Computed values

Calculations on the Os2P2NCl (010) surface (#7) (16.8 Å film) with DFT-HSE06 (remark: doubtful: so small a gap may close between the k-points) yield a calculated band gap of 0.1 eV.

With PBE+D3(BJ), we obtain for Hf3SnSe2S6 (#12) a V/N of 23 Å3/atom.

With DFT (LDA), we obtain for a two-dimensional (2D) nanosheet of β-GaS (2 layers) an average electron effective mass of 0.55 m_0.

With SevenNet-l3i5 (machine-learned potential), we obtain for ZrTiN (#65) a wavenumber of the lowest-lying optical phonon at the Brillouin zone centre (negative if imaginary) of 53.58 1/cm.

With DFT-HSE06, we obtain for Sc4YN5 (#12) a calculated direct gap Eg,dir of 1.861 eV.

With DFT (LDA), we obtain for a two-dimensional (2D) nanosheet of GeSb2S2Te2 (#160) (1 layer) (remark: doubtful) an E_vac − E_VBM of 4.5 eV.

With DFT-PBEsol, we obtain for the CoAgIr (100) surface (#44) (6.7 Å film) a calculated band gap of 0.0 eV.

With PBE+D3, we obtain for a two-dimensional (2D) nanosheet of Si3H an E_vac − E_VBM of 4.6 eV.